EAM (force field) predicts that Ti4CoAl7 [Imm2] ((001) biaxial strain, ε = -1.5%) has an atomic volume of 16 Å^3/atom.